DFT results

WMoGe2Si2 (Cmmm) by HSE06 => calculated band gap 0.00 eV
CoV (Pm-3m), on the lattice of VRu by PBEsol => density of states N(E) averaged over approximately EF ± 0.2 eV 1.026 states/eV per atom, average Fermi velocity 2.436 10⁵ m/s, spin polarization ratio near the Fermi energy 72.88 %, largest atomic spin magnetic moment 1.299 μ_B
Ca2LaTaO6 (C2/m), +3.38% shear strain between [100] and [010] by HSE06 => calculated band gap 4.68 eV
Al2PtNb (P4/mmm) by PBEsol => atomic volume 15.3 Å³ per atom
TiTa4VC6 (P-3m1) by PBEsol => ΔEf -0.70 eV/atom
PdTa (P4/nmm), -0.8% uniaxial strain along [100] by MS-B86bl => atomic volume 16.2 Å³ per atom
Bi5SbWO12 (P1) by TPSS => calculated minimum direct band gap 2.420 eV
Zn3BeTe2S2 (C2) by r2SCAN => mean high-frequency relative permittivity 6.652, directionally averaged long-wavelength refractive index 2.579
Ba2CdH6 (Fm-3m), on the lattice of Ba2MgH6 by r²SCAN+D3(BJ) => lowest zone-center optical phonon frequency (negative if imaginary) 102.8 1/cm, mean high-frequency relative permittivity 5.184, directionally averaged long-wavelength refractive index 2.277, Δn (ne − no) 0.000
TiTaMnNi (F-43m) by OFR2 => calculated band gap 0.00 eV
CdCuAgSc (F-43m) by r2SCAN => ΔEf -0.20 eV/atom
Sn2Sb2Te5 (P-3m1) by r²SCAN+rVV10 => hole effective mass (harmonic mean over directions) 0.097 m₀
ZnLiSH (R-3m) by r2SCAN => electron band mass 0.74 m₀
Bi4As2S3 (P-3m1) by r²SCAN+D3(BJ) => electron band mass 0.13 m₀
YAlO2S (P4mm) by PBEsol on HSE06 bands+SOC => directionally averaged electron mobility at 300 K 108.5 cm² V⁻¹ s⁻¹, basal-plane electron mobility at 300 K 85.57 cm² V⁻¹ s⁻¹, electron mobility along the c axis at 300 K 154.4 cm² V⁻¹ s⁻¹
ZrIrAuZn (I-4m2) by r2SCAN (remark: doubtful) => electron-phonon resistivity at 300 K 52.6 micro-ohm cm